First-principles data

Q: What does mBEEF give for ErPdO₂ (space group R-3m) (remark: doubtful)?
A: The near-Fermi-level density of states (DOS, window half-width ≈ 0.2 eV) is 1.038 states/eV per atom, the Fermi-surface average of v_F is 1.461 10⁵ m/s and the spin polarisation near the Fermi level is -85.35 %.

Task: estimate the evGW0@r2SCAN result for Sn₃ZrS₄Se₄ (space group P2/m).
Answer: theoretical band-gap energy 1.06 eV

Q: What does rVV10 give for Ti₃Se₂Te₄ (space group P-3m1) (on the lattice of Zr3Se2Te4)?
A: The bulk modulus is 15 GPa.

Task: estimate the r2SCAN meta-GGA result for Ga₂Sn₄BiAs (space group Aem2).
Answer: cell volume per atom 31.5 Å³ per atom